HSE06 predicts that V_O + NH near the interface of a-SiO$_2$ on a-InGaZnO$_4$ (model no. 2) (in the amorphous InGaZnO$_4$, 6.6 Å away from interface 1) (remark: one site in one model; shallow levels aren't counted; the passivant doesn't stay bonded at the defect) has a stable charge state at the VBM of amorphous InGaZnO$_4$ of 2 e and a stable charge state at the CBM of amorphous InGaZnO$_4$ of 0.00 e.

TASK predicts that V_O with SH added, near the amorphous Al$_2$O$_3$/amorphous InGaZnO$_4$ interface (in the amorphous Al$_2$O$_3$, 0.6 Å away from interface 1) (remark: one site in one model; shallow levels aren't counted; the passivant doesn't stay bonded at the defect; includes a wider rearrangement of the stack) has a stable charge state at the VBM of amorphous InGaZnO$_4$ of 4 e and a stable charge state at the CBM of amorphous InGaZnO$_4$ of 1 e.